A surface Cu atom (bonded to 9 Cu, and to Si of the adsorbate; level with the adsorbate-free surface's top heavy atom) beside reacted SiMeCl3 (split into CH3Cl2Si (on Cu) and Cl (on Cu)) on bare Cu(111) (coverage 1.14 per nm²) was studied in r2SCAN ΔSCF on r2SCAN+rVV10 geometries (remark: its lab check passed, but had no case like this; other products may be lower), where its Cu 2p3/2 binding energy (referenced to the Fermi level, calibrated to one measured line) equals 933.24 eV, its XPS chemical shift of Cu 2p3/2 from the substrate component equals 0.44 eV, its Cu 2p3/2 CLS in the initial-state approximation, relative to the substrate peak equals 0.63 eV and its final-state contribution to the Cu 2p3/2 core-level shift relative to the substrate peak equals -0.19 eV.